Simulation summary

When a random alloy of Ca0.246Sr0.754O [Fm-3m] is calculated with r²SCAN, the mixing energy is 22.9 meV/atom, the interaction parameter Ω is 0.246 eV per shared site, the D_calc is 4.67 g cm⁻³ and the excess volume over the linear Vegard interpolation between end members is 0.4 %.
When the (Mg_Si–O_i) defect complex in beta-N4Si3 is calculated with r²SCAN (remark: Mg_Si–O_i(+1) can rearrange into a lower defect; Mg_Si–O_i(0) can rearrange into a lower defect; Mg_Si–O_i can rearrange into a lower defect), the trap level E_t − E_v (1+/0) is -0.18 eV.
When Vac_Ba in BaGeO6Te [P312, #149] is calculated with r2SCAN with HSE06 band edges, the E_ZPL (electron capture, initial charge -1) is 3.08 eV, the Franck–Condon shift for electron capture at charge -1 is 1.70 eV, the average vibrational quantum for electron capture by a centre of charge -1 is 64 meV, the lower bound on the Huang–Rhys factor S for electron capture in charge state -1 is 26.6, the classical ΔE_b for nonradiative electron capture at charge -1 is 0.28 eV and the emission maximum assuming radiative electron capture by a center of charge -1 is 1.38 eV.
When the BaCoF6Mg(111) surface [C2/c, #15] (F-terminated, with F and Co beneath, from the bulk band edges) is calculated with HSE06, the electron affinity is 1.50 eV.
When the Cr8P5(031) surface [Amm2, #38] (Cr-terminated, with Cr and P beneath and, on the other side, P-terminated, with Cr2P2 beneath) is calculated with r²SCAN, the average surface formation energy is 1.57 J/m² and the directionally averaged mean tensile surface stress f is 0.3 N/m.
When H_i in K-phase NO2SiY [C2/c, #15] is calculated with HSE06 (remark: By its imaginary polar vibration the perfect crystal would distort at 0 K, and these numbers are for the undistorted form), the trap level E_t − E_v (1+/1-) is 3.79 eV and the trap depth E_c − E_t (1+/1-) is 1.98 eV.
When the CoIn3(100) surface [P42/mnm, #136] (CoIn2-terminated, with CoIn2 beneath) is calculated with r²SCAN, the workfunction is 3.98 eV.
When BrClOOs [Imm2, #44] is calculated with r2SCAN+rVV10, the V/N is 19.5 Å3/atom.